- Ag-doped (11$\bar{2}$2)[1$\bar{1}$00] symmetric tilt GB in hcp Ru, one impurity atom per 0.95 nm²: r²SCAN (remark: not checked against measurements; the host has moments that may be an artifact) free-surface segregation energy, ΔE$_{seg}$^FS, relative to substitutional solute in bulk Ru, for the lowest-energy site on either fracture surface (negative = segregation favored) -2.38 eV